Formula & Space group & System & Theory & Remark & Result & lab value \\
\hline
Al₂TaNbO₈ & Cm & +3.6% biaxial strain parallel to (001), zero out-of-plane strain & PET-MAD-S 1.6 (machine-learned potential) & - & E(ε) − E(0) 38.80 meV per atom; direction-averaged in-plane stress σ_ip (positive for tension) 13.50 GPa & - \\
Fe₅Ni₃ & Cmmm & biaxially strained by +2.4% in the (100) plane & r2SCAN & - & magnetic moment 1.93 μ_B/atom & unstrained Fe0.625Ni0.375 (alloy): saturation moment per atom = 1.914 μB (2 K, mean moment, mainly fcc) \\
In₃NAs₂ & I4̄m2 & - & PBE+D3(BJ) & - & lowest ω_opt(Γ) (< 0 if imaginary) 36.09 cm⁻¹ & - \\
aluminum antimonide & - & nanosheet, +0.75% in-plane uniaxial strain perpendicular to the shortest lattice vector & PBEsol & without LO-TO splitting & highest-frequency Γ mode without LO–TO splitting 317 cm⁻¹ & - \\
FePd & Pm-3m & at 1.5 GPa & r2SCAN & not the ground state & density of states within about 0.2 eV of the Fermi energy 1.022 states/eV per atom; average electron speed at the Fermi level 3.415 10⁵ m/s; near-E_F spin polarization -77.94 %; largest single-site spin moment (m_max) 3.242 Bohr magnetons & FePd (CuAu type, P4/mmm) at ambient pressure: ordered moment = 2.9 μB (for Fe, ordered state) \\
AgCuAl2 & P-6m2 & - & r2SCAN & - & density of states within about 0.2 eV of the Fermi energy 0.223 states/eV per atom & - \\
simple cubic bismuth & - & - & MS2 & - & density of states within about 0.2 eV of the Fermi energy 0.521 states/eV per atom; average electron speed at the Fermi level 17.58 10⁵ m/s & - \\
2H-copper aluminum oxide & P6₃/mmc & -4.5% [0001] uniaxial strain & PBE & - & calculated E_g 2.39 eV & - \\
Ba₂PbSnO₆ & Fm3̄m & - & HSE06 & - & calculated E_g 0.36 eV & - \\
In₂GaSb₃ & Imm2 & +1.6% [010] uniaxial strain & PBE & - & E(ε) − E(0) 1.572 meV per atom; uniaxial normal stress (compression negative) 0.904 GPa & - \\
GeSb2S4 & R-3m & - & LDA & - & density of states within about 0.2 eV of the Fermi energy 0.383 states/eV per atom & - \\
NbS₂Cl₂ & C2/m & - & PBE+D3(BJ) & - & calculated E_g 1.38 eV & band gap = 1.89 eV (single crystal, 298 K, indirect, optical absorption) \\